Simulation summary

[HSE06 defect energies in mass action] MoS2 with 20% WS2, doped with 10^20.26 cm⁻³ Nb, grown at 1100 °C with anion share 0.9 (remark: an upper limit): log10 of the compensating charge density in e/cm³ = 12
[r²SCAN] Be-doped GaP (10^17.3 cm⁻³) grown at 750 °C with an anion share of 0.45 (remark: an upper limit): log10 of the compensating charge density in e/cm³ = 12